DFT results

* hexagonal NbB$_2$, $\mathrm{Re_{Nb}}$ defect, substitution level 1/8: HSE06 hybrid DFT (remark: doubtful: it includes the strain energy of another functional's geometry) substitution energy 3.12 eV